Calculated properties

TASK predicts that defect complex of an oxygen vacancy and an added nitrogen atom near the a-SiO2/a-InGaZnO4 heterointerface (model 2) (1.3 Å from interface 2 on the amorphous InGaZnO4 side) (remark: one site in one model; a metastable level in HSE06; the defect moves or rebonds away from this site; includes a wider rearrangement of the stack; the same calculation in HSE06 missed its lab check) has a transition level above valence band of amorphous InGaZnO4 (+2/+1) of 1.23 eV. HISS gives an O vacancy with added S near the interface of amorphous Al2O3 on amorphous InGaZnO4 (5.1 Å into the amorphous Al2O3 from interface 1) (remark: one site in one model; a metastable level in HSE06; the glass itself may hold the carrier; the same calculation in HSE06 missed its lab check) a transition level above valence band of amorphous InGaZnO4 (+3/+2) of 0.87 eV.